TiNb3O2Cl7 (space group C2/c) / HSE06 / calculated band gap 1.78 eV